Simulation summary

r²SCAN+rVV10 gives an F atom (bonded to W; F-W 1.87 Å) of intact adsorbed WF6 on uncovered (110) face of tungsten (coverage 0.88 per nm²) (remark: at best metastable, as a reacted form is lower) a vertical distance above the highest heavy atom of the adsorbate-free surface of 4.1 Å. r²SCAN+rVV10 gives a Cl atom (in Cl3Hf; bonded to Hf; Cl-Hf 2.37 Å) of the adsorbed product of the step HfCl4 → HfCl3* + Cl* on hydroxyl-free, siloxane-reconstructed α-quartz SiO2(0001) surface (coverage 0.70 per nm²) (remark: the product may have lower forms) a vertical distance above the highest heavy atom of the adsorbate-free surface of 2.7 Å. r²SCAN+rVV10 predicts that a Cl atom (in Cl2HSi; bonded to Si; Cl-Si 2.03 Å) of reacted SiHCl3 (split into Cl2HSi (on O) and Cl (on Zn)) on fluorinated ZnO(10-10) surface of wurtzite, 11.9 F per nm² (coverage 0.75 per nm²) (remark: the surface is metastable, as it has a lower form; other products may be lower) has a vertical distance above the highest heavy atom of the adsorbate-free surface of 0.7 Å. r²SCAN+rVV10 predicts that an F atom (bonded to C; F-C 1.42 Å; one of 3 alike) of intact adsorbed hexafluorobutadiene on uncovered, distorted (100) face of TaN in its cubic phase (coverage 0.65 per nm²) (remark: the thin slab distorts; the surface is metastable, as it has a lower form; at best metastable, as a reacted form is lower) has a vertical distance above the highest heavy atom of the adsorbate-free surface of 1.9 Å. r²SCAN+rVV10 gives an O atom (bonded to C; O-C 1.16 Å) of intact adsorbed dicobalt hexacarbonyl tert-butylacetylene on bare β-Si3N4(0001) (coverage 0.67 per nm²) (remark: the surface is metastable, as it has a lower form; partly dissociated, with a bond stretched by over 18%; at best metastable, as a reacted form is lower; a bond of the surface opens) a vertical distance above the highest heavy atom of the adsorbate-free surface of 3.3 Å. r²SCAN+rVV10 gives an F atom (bonded to Si of the surface; F-surface Si 1.60 Å) of reacted F2 (split into 2 × F (on Si)) on Si(111) with a full monolayer of Cl, one bound to each top Si atom (coverage 0.87 per nm²) (remark: other products may be lower) a vertical distance above the highest heavy atom of the adsorbate-free surface of 0.3 Å. r²SCAN+rVV10 gives an F atom (bonded to C; F-C 1.36 Å; one of 2 alike) of intact adsorbed hexafluorobutadiene on clean GaN(10-10) slab (coverage 1.01 per nm²) a vertical distance above the highest heavy atom of the adsorbate-free surface of 3.1 Å. r²SCAN+rVV10 gives a C atom (bonded to 3 F and C; C-F 1.33 to 1.35 Å, C-C 1.53 Å) of intact adsorbed hexafluoroacetylacetone (enol) on bare Pt(111) (coverage 0.94 per nm²) a vertical distance above the highest heavy atom of the adsorbate-free surface of 3.1 Å.